Computed values

Within DFT (r2SCAN), CdBiS2Br (space group C2/m) is found to have a formation energy per atom of -0.75 eV atom⁻¹.

The (010) surface of CuAl3 (space group R-3m) (5.6 Å film) was studied in DFT (PBEsol), where its mean nearest-neighbour distance equals 2.556 angstrom, its distance between the top and bottom atomic planes of the slab equals 4.217 angstrom and its shortest interatomic distance d_min equals 2.440 angstrom.

Zr(Hf) (site 1 of 2) in Hf3Si3P8 (space group Imm2) (sublattice concentration 1/6) was studied in DFT (PBEsol) (remark: doubtful: it includes the strain energy of another functional's geometry), where its substitution energy E_sub equals -0.01 eV.

Sb(S) in a sheet of Ge4Se3S (sublattice concentration 1/4) was studied in revPBE, where its work function Φ equals 4.51 eV.

an In2GaAsP2(010) slab (space group Cc) (thickness t = 12.3 Å) was studied in PET-MAD-S 1.6 (machine-learned potential), where its E_surf equals 0.67 J/m2.

Within DFT (r2SCAN), an InGaS2(100) slab (space group Pmn2_1) (thickness t = 9.4 Å) is found to have an E_surf of 0.61 J/m2.

Within DFT (LDA), InGa3Al2Sb6 (space group P3m1) is found to have a calculated gap between the highest occupied and lowest unoccupied levels of 0.000 eV.

BiSbSeTe2 (space group P2_1/m) was studied in rev-vdW-DF2, where its calculated bandgap equals 0.00 eV.

Within r2SCAN+D3(BJ), a free-standing 2D crystal of Sn4Se5S3 (space group Cm) (thickness of 3 layers) (remark: doubtful) is found to have an ionisation energy of 6.31 eV.

Ti3NbSi4 (space group Pmmm) was studied in DFT (PBEsol), where its cell volume per atom equals 14.5 Å^3/atom.

Within MACE-MPA-0 (machine-learned potential), a TiAu2(100) slab (space group I4/mmm) (thickness t = 5.1 Å) is found to have an E_surf of 1.53 J/m2.

Al3InAs4 (space group P-43m) was studied in DFT (PBEsol), where its crystal density equals 4.265 g/cm^3, its mean nearest-neighbour distance equals 2.486 angstrom, its lattice constant a equals 5.778 angstrom, its average bond length from In to its 4 closest atoms equals 2.604 angstrom and its average bond length from Al to its 4 closest atoms equals 2.470 angstrom.

TaVW2O11 (space group R3m) was studied in PBE+D3(BJ) (remark: doubtful), where its harmonic average of the effective mass of holes over crystal directions equals 2.674 m₀.

BaSrZrTiO6 (space group Pmmm) was studied in DFT (r2SCAN) (remark: doubtful: it includes the strain energy of another functional's geometry), where its mixing enthalpy with respect to P4/mmm Ba2ZrTiO6 and P4/mmm Sr2ZrTiO6 equals 3.296 meV atom⁻¹.

A sheet of WMoO6 (space group Amm2) (2 layers) was studied in DFT (PBE) (remark: doubtful), where its work function Φ equals 8.74 eV.

a delafossite CuRhO2(10-10) slab (thickness t = 3.6 Å) was studied in DFT (PBE), where its work function Φ equals 5.42 eV.

Within RPBE, V(N)^{0} (next to 3 Si) in Ge3Si3N8 (space group P-6) (28-atom supercell, elemental reference states) (remark: doubtful: it includes the strain energy of another functional's geometry) is found to have a formation energy E_f of 5.09 eV.

The (111) surface of Fe (space group Fm-3m) (13.8 Å film) was studied in DFT (PBEsol) (remark: doubtful), where its DOS near E_F (about ±0.2 eV) equals 1.840 states/eV per atom.

Within DFT (PBE), Mg4SiGe (space group P4/mmm) is found to have a cell volume per atom of 21.7 Å^3/atom.

Within DFT (LDA), a (11-20) film of WN (about 7 Å thick, with Ta for the outermost W) is found to have a DOS near E_F (about ±0.2 eV) of 0.493 states/eV per atom.

Within DFT (r2SCAN), a (110) thin film of PtAgCuZn (about 9 Å thick, orientation given in the ordered crystal's axes, with palladium in place of the outermost silver) (remark: doubtful) is found to have a DOS near E_F (about ±0.2 eV) of 0.365 states/eV per atom.

Within DFT (PBEsol), V(Ge)^{0} in ilmenite-type MnGeO3 (40-atom host supercell) (remark: doubtful) is found to have a calculated maximum gap around the Fermi energy of 0.417 eV and a calculated gap between the highest occupied and lowest unoccupied levels of 0.417 eV.

Within hybrid DFT (HSE06), Se(N) in a sheet of BN (sublattice concentration 1/16) is found to have a calculated maximum gap around the Fermi energy of 3.251 eV, a calculated gap between the highest occupied and lowest unoccupied levels of 1.287 eV, a net spin magnetization integrated over the cell of 1 μ_B and a max. atomic spin moment m_s of 0.090 μ_B.

a GaAlAs2(010) slab (space group Pmc2_1) (thickness t = 20.8 Å) was studied in PET-OMAD-S (machine-learned potential), where its E_surf equals 0.69 J/m2.

Within DFT (LDA), V(Se)^{0} (site 4 of 4) in WSeTe (space group P3m1) (36-atom supercell, elemental reference states) (remark: doubtful: it includes the strain energy of another functional's geometry) is found to have a formation energy E_f of 3.67 eV.

Within DFT (PBE), the (100) surface of MgZn2O3 (space group C2) (4.8 Å film) is found to have an E_surf of 1.27 J/m2.

The (11-20) surface of CaBaS2 (space group R-3m) (6.3 Å film) was studied in HSE06@PBE, where its calculated smallest valence-to-conduction band gap at the same k-point equals 2.509 eV.

Experimentally, SiO2 (quartz, P3121) has a mean surface energy of 0.78 J/m² (powder). Within DFT (PBEsol), an alpha-quartz SiO2(0001) slab (space group P3_121) (thickness t = 9.1 Å) is found to have an E_surf of 2.40 J/m2.

I(Te) in WVSe2Te2 (space group P-6m2) (sublattice concentration 1/8) was studied in hybrid DFT (HSE06), where its net spin magnetization integrated over the cell equals 5.441 μ_B and its max. atomic spin moment m_s equals 1.800 μ_B.

Within DFT (PBE), a BaHg(110) slab (space group Pm-3m) (thickness t = 17.3 Å) is found to have a work function Φ of 2.51 eV.

SrCaScVO6 (space group I-4) was studied in PET-MAD-S 1.6+D3(BJ) (machine-learned potential), where its frequency of the highest optical mode at Γ in the computed cell equals 818.2 cm⁻¹.

Within DFT (PBEsol), Cl(S) in Cu2S (space group I4_1/amd) (sublattice concentration 1/8) is found to have a DOS near E_F (about ±0.4 eV) of 0.136 states/eV per atom.